First-principles data

1. amorphous phase of MgSiO$_3$, one H2 molecule, at the saddle point of the bottleneck found in one amorphous cell, encircled by 2 Mg, 3 Si and 5 O atoms, centered 1.98 Å from the closest unperturbed network atom, H and O making the closest contact at 1.96 Å: r²SCAN+rVV10 (remark: a learned potential made the glass; bonds of the glass change) rigid-host harmonic ω$_{max}$ of the guest 4300 cm-1, 2nd highest harmonic frequency from the guest-only partial Hessian 880 cm-1, harmonic wavenumber ν̃ of the 3rd highest guest mode in a rigid glass matrix 850 cm-1, 4th highest harmonic frequency of the guest (host atoms fixed) 710 cm-1, 5th highest harmonic frequency of the guest (host atoms fixed) 480 cm-1